First-principles data

PBE run on RbNaAu6S4 (#8) finished: cell volume per atom = 27.4 A^3/atom
GFN1-xTB (tight binding) run on SiGe (#194) finished: cell volume per atom = 18.6 A^3/atom
PET-OMat-S (machine-learned potential) run on In2AlN3 (#36), (100) biaxial strain, ε = -0.8% finished: cell volume per atom = 13.8 A^3/atom
PBE run on CuAu-ordered Ga2PAs (P-4m2), -3% biaxial strain in the (001) plane finished: cell volume per atom = 21.8 A^3/atom
PBEsol run on K4CdP2 (#166) finished: cell volume per atom = 35.1 A^3/atom
PET-OMAD-S (machine-learned potential) run on ZnGePAs (#160), (0001) biaxial strain, ε = -1% finished: cell volume per atom = 21.0 A^3/atom
PBE run on zinc-blende SiSn finished: cell volume per atom = 27.9 A^3/atom
PBEsol run on Al2PAs (#115), under uniaxial strain of -1% in the [110] direction finished: cell volume per atom = 21.6 A^3/atom
PBEsol run on Ba2TaHfO6 (#123) finished: cell volume per atom = 13.9 A^3/atom
PBE run on LiFeMnO4 (Imma) finished: cell volume per atom = 10.0 A^3/atom
PBE run on TiFe2Sn3Bi (#62) finished: cell volume per atom = 21.9 A^3/atom
rVV10 run on LuSiGeNbO8 (#119) finished: cell volume per atom = 11.7 A^3/atom